Calculations on Al<sub>4</sub>InN<sub>2</sub>P<sub>3</sub> (space group R3m) (+2% (0001) biaxial strain) with B1WC yield a calculated bandgap energy of 0.8 eV.